Task: estimate the r2SCAN result for AgCuHgGeTe$_4$ in I$\bar{4}$.
Answer: lattice parameter a 6.333 angstrom and lattice constant c 12.14 angstrom

Q: What does PBEsol give for Co5Pd3 in R3m?
A: The lattice parameter a is 2.601 angstrom and the lattice constant c is 49.98 angstrom.